First-principles data

C14H14N4S4 (P-1) by HSE06+D3(BJ) → calculated band gap 0.65 eV
HfNiGa (No. 189), biaxially strained by -1.5% in the (0001) plane by PET-OMat-S (machine-learned potential) → E(ε) − E(0) 2.218 meV/atom, mean in-plane normal stress in the tension-positive convention -1.419 GPa
Zr$_{2}$AgAuCd$_{4}$ (No. 38) by DFT-r2SCAN → volume per atom 20.3 A^3/atom
Ti$_{2}$PtAl$_{3}$ (No. 194) by DFT-r2SCAN → unit cell dimension a 5.180 Å, c lattice constant 8.103 Å, mass per unit volume 6.556 g/cm³, avg. NN distance r$_{NN}$ 2.675 Å